formula	symmetry	expt.	method	result
Al7O9N	C2/m	-	SCAN	crystal density 3.46 g/cm^3
Ga5SbAs4	I-4	-	r2SCAN+rVV10	crystal density 5.42 g/cm^3; ΔE vs. competing phases 13 meV atom⁻¹; cohesive energy per atom 3.40 eV atom⁻¹
tetraarsenic tetrasulfide	C2/c	As4S4 (pararealgar, P21/c): density 3.5 g/cm³ (from X-ray cell)	r2SCAN+D4	crystal density 3.50 g/cm^3; ΔE vs. competing phases -7 meV atom⁻¹
RbTi4N5	R-3m	-	DFT-r2SCAN	crystal density 5.18 g/cm^3; ΔE vs. competing phases 37 meV atom⁻¹; cohesive energy per atom 5.91 eV atom⁻¹; N(E_F) 0.23 per eV per atom
Hf4As8O27	P2_1	-	DFT-r2SCAN	crystal density 4.71 g/cm^3; ΔE vs. competing phases 33 meV atom⁻¹; cohesive energy per atom 5.27 eV atom⁻¹
Na2SiTeSe2	Cmc21	-	r2SCAN+rVV10	crystal density 3.29 g/cm^3; ΔE vs. competing phases 90 meV atom⁻¹; cohesive energy per atom 3.31 eV atom⁻¹
Sc12V8C19	R3m	-	DFT-r2SCAN	crystal density 4.40 g/cm^3; ΔE vs. competing phases 31 meV atom⁻¹; cohesive energy per atom 6.52 eV atom⁻¹; N(E_F) 0.32 per eV per atom
K2TlIn9Ga6O24	C2/m	-	DFT-r2SCAN	crystal density 6.73 g/cm^3; cohesive energy per atom 4.49 eV atom⁻¹
Zr3TiIn4Si6Te2	Pm	-	r2SCAN+rVV10	crystal density 5.93 g/cm^3; ΔE vs. competing phases 44 meV atom⁻¹; cohesive energy per atom 4.76 eV atom⁻¹; N(E_F) 0.30 per eV per atom
Pb2SnGeTe4	Pm	-	r2SCAN+rVV10	crystal density 7.25 g/cm^3; cohesive energy per atom 3.25 eV atom⁻¹
yttrium(III) selenide	C2/m	Y2Se3 (Fddd): density 5.13 g/cm³	r2SCAN+rVV10	crystal density 4.84 g/cm^3; ΔE vs. competing phases -69 meV atom⁻¹; cohesive energy per atom 5.54 eV atom⁻¹
AgNb2O6	Immm	-	DFT-r2SCAN	crystal density 5.67 g/cm^3; ΔE vs. competing phases 57 meV atom⁻¹; cohesive energy per atom 5.87 eV atom⁻¹
orthorhombic molybdenum nickel boride	-	density 8.4 g/cm³	DFT-r2SCAN	crystal density 8.85 g/cm^3; ΔE vs. competing phases -24 meV atom⁻¹; cohesive energy per atom 6.14 eV atom⁻¹; N(E_F) 0.35 per eV per atom
KTi18Ga6C9O6	P-31m	-	DFT-r2SCAN	crystal density 4.72 g/cm^3; ΔE vs. competing phases 51 meV atom⁻¹; cohesive energy per atom 6.10 eV atom⁻¹; N(E_F) 0.51 per eV per atom
Tl2In3Re5O20	C2/c	-	DFT-r2SCAN	crystal density 6.21 g/cm^3; ΔE vs. competing phases 116 meV atom⁻¹; cohesive energy per atom 5.14 eV atom⁻¹
NaBaSr4GeSe5	Amm2	-	DFT-r2SCAN	crystal density 4.33 g/cm^3; ΔE vs. competing phases 54 meV atom⁻¹; cohesive energy per atom 4.20 eV atom⁻¹
Cu4S3	P63/m	-	DFT-PBEsol	crystal density 4.47 g/cm^3; ΔE vs. competing phases 45 meV atom⁻¹; N(E_F) 0.82 per eV per atom
W3SeF16	P-1	-	r2SCAN+rVV10	crystal density 5.09 g/cm^3; ΔE vs. competing phases 28 meV atom⁻¹; cohesive energy per atom 4.79 eV atom⁻¹
TlTiS4	P2_1/c	-	r2SCAN+rVV10	crystal density 4.44 g/cm^3; ΔE vs. competing phases -4 meV atom⁻¹; cohesive energy per atom 4.17 eV atom⁻¹
NaPd4	I4/m	-	DFT-r2SCAN	crystal density 9.61 g/cm^3; ΔE vs. competing phases 100 meV atom⁻¹; cohesive energy per atom 3.50 eV atom⁻¹; N(E_F) 0.85 per eV per atom
TlIn5GaO9F3	P1	-	r2SCAN+rVV10	crystal density 7.46 g/cm^3; ΔE vs. competing phases 22 meV atom⁻¹; cohesive energy per atom 4.46 eV atom⁻¹
Mg2PtIn	P6_3/mmc	-	DFT-r2SCAN	crystal density 7.60 g/cm^3; ΔE vs. competing phases 16 meV atom⁻¹; cohesive energy per atom 3.49 eV atom⁻¹; N(E_F) 0.32 per eV per atom
VNiB3	I4_1/amd	-	DFT-r2SCAN	crystal density 6.03 g/cm^3; ΔE vs. competing phases -3 meV atom⁻¹; cohesive energy per atom 6.15 eV atom⁻¹; N(E_F) 0.38 per eV per atom
Sc2SbSe	Pbam	-	DFT-r2SCAN	crystal density 5.15 g/cm^3; ΔE vs. competing phases -28 meV atom⁻¹; cohesive energy per atom 4.79 eV atom⁻¹; N(E_F) 0.40 per eV per atom